According to GGA-PBEsol, Sn at the Al position (next to 4 Pt) in Al8CuPt3 (space group Cmmm) (1 in 16) (remark: doubtful) has a substitution energy E_sub of 0.78 eV.
At the GGA-PBEsol level, Sc substituting for Ba in Ba2FeNbO6 (space group P4/mmm) (1 in 6) (remark: not the ground state; doubtful) shows a substitution energy E_sub of 0.09 eV.
At the GGA-PBE level, P at the C position in Si4C3Ge (space group P-43m) (1 in 12) shows a substitution energy E_sub of -0.93 eV.
According to optB88-vdW, Sr at the K position in Hg2K (space group Imma) (1 in 8) (remark: doubtful: it includes the strain energy of another functional's geometry) has a substitution energy E_sub of -0.68 eV.
At the GGA-PBE level, Mg at the Al position (next to 4 As) in Al2In3As4Sb (space group Cm) (1 in 6) shows a substitution energy E_sub of -0.11 eV.
According to GGA-PBEsol, Cl at the O position in pyrite-type RuO2 (1 in 16) has a substitution energy E_sub of 2.81 eV.
According to GGA-PBE, Ni substituting for Co in CoP3 (space group Im-3) (1 in 8) has a substitution energy E_sub of 0.99 eV.
At the LAK level, Sn at the Al position in A15 AlNb3 (1 in 8) (remark: doubtful: it includes the strain energy of another functional's geometry) shows a substitution energy E_sub of 0.27 eV.